Formula, Symmetry, Method, Cell volume per atom [Å^3/atom]
Mo3Re, Pm-3n, SevenNet-0 (machine-learned potential), 15.8